- α-quartz GeO2 in P3221, (0001) surface, 9.5 Å film: HSEsol calculated smallest direct gap 5.489 eV [measured: bulk GeO2 (hexagonal, quartz type, P3121): band gap 6.6 eV]
- (110) zinc-blende CdS surface, 8.4 Å thick film: LDA electron affinity 4.27 eV [measured: CdS (P63mc): electron affinity 4.5 eV]